DFT results

compound & space group & system & method & remark & result \\
\hline
GeSiSe$_3$ & C2/m & electrons in the conduction band & r2SCAN+SOC & The undoped crystal's own electrons and holes change the coefficient by 10 μV/K or more up to 10¹⁸ per cm³ at 900 K, and the second set's often at heavier doping and lower temperature too. Those values hang on the gap, and on giving electrons and holes the same relaxation time. r2SCAN usually makes a gap too narrow. HSE06 gives these bands a gap of 1.55 eV & Seebeck coefficient at 900 K and a carrier concentration of 1e+18 cm⁻³ -568 uV/K; Seebeck coefficient at 900 K and a carrier concentration of 1e+19 cm⁻³ -384 uV/K; Seebeck coefficient at 900 K and a carrier concentration of 1e+20 cm⁻³ -202 uV/K; Seebeck coefficient at 900 K and a carrier concentration of 1e+21 cm⁻³ -100 uV/K \\
LiGe2N3 & Cmc21 & electrons & r2SCAN+SOC & - & Seebeck coefficient at 900 K and a carrier concentration of 1e+18 cm⁻³ -490 uV/K; Seebeck coefficient at 900 K and a carrier concentration of 1e+19 cm⁻³ -295 uV/K; Seebeck coefficient at 900 K and a carrier concentration of 1e+20 cm⁻³ -124 uV/K \\
CaFe2O4-type SrY$_2$O$_4$ & - & electrons in the conduction band & HSE06+SOC & - & Seebeck coefficient at 900 K and a carrier concentration of 1e+18 cm⁻³ -612 uV/K; Seebeck coefficient at 900 K and a carrier concentration of 1e+19 cm⁻³ -414 uV/K; Seebeck coefficient at 900 K and a carrier concentration of 1e+20 cm⁻³ -222 uV/K; Seebeck coefficient at 900 K and a carrier concentration of 1e+21 cm⁻³ -66 uV/K \\
AgInTe2 & Pna21 & holes & r2SCAN+SOC & The undoped crystal's own electrons and holes change the coefficient by 10 μV/K or more up to 10¹⁸ per cm³ at 600 K and up to 10¹⁹ at 900 K, and the second set's often at heavier doping and lower temperature too. Those values, of which some even have their sign reversed, hang on the gap, and on giving electrons and holes the same relaxation time. r2SCAN usually makes a gap too narrow. HSE06 gives these bands a gap of 0.85 eV & Seebeck coefficient at 900 K and a carrier concentration of 1e+18 cm⁻³ -56 uV/K; Seebeck coefficient at 900 K and a carrier concentration of 1e+19 cm⁻³ 380 uV/K; Seebeck coefficient at 900 K and a carrier concentration of 1e+20 cm⁻³ 226 uV/K; Seebeck coefficient at 900 K and a carrier concentration of 1e+21 cm⁻³ 74 uV/K \\